Within DFT-r2SCAN, an ordered alloy with Ge substituting for 1 of 2 Si atoms in Si [#227] (neutral SiGe supercell, space group F-43m, uniaxial tension along [111], all other stress components relaxed) is found to have a transverse strain (perpendicular to the load and to [1-10], at 1% tensile strain) of -0.1 %, a transverse strain (perpendicular to the load and to [1-10], at 2.5% tensile strain) of -0.3 %, a transverse strain (perpendicular to the load and to [1-10], at 5% tensile strain) of -0.6 %, a transverse strain (perpendicular to the load and to [1-10], at 7.5% tensile strain) of -0.8 %, a transverse strain (perpendicular to the load and to [1-10], at 10% tensile strain) of -1.0 % and a transverse strain (perpendicular to the load and to [1-10], at 12.5% tensile strain) of -1.1 %.
Within DFT-r2SCAN, an ordered alloy with Sc substituting for 1 of 6 Al atoms in AlN [#186] (hexagonal wurtzite, P31m-symmetric Al5ScN6 cell with no net charge, stretched along [0001], free of lateral and shear stress) is found to have a transverse strain (along [2-1-10], at 15% tensile strain) of -2.1 %, a transverse strain (along [2-1-10], at 16% tensile strain) of -2.2 % and a transverse strain (along [2-1-10], at 17.5% tensile strain) of -2.2 %.